Computed values

Within r2SCAN, CuAl2-type In2Cu is found to have a D_calc of 8.33 g/cc, an energy above the lowest-energy combination of other phases of 54 meV atom⁻¹, a cohesive energy per atom of 2.92 eV atom⁻¹ and an electronic DOS g(EF) of 0.35 per eV per atom.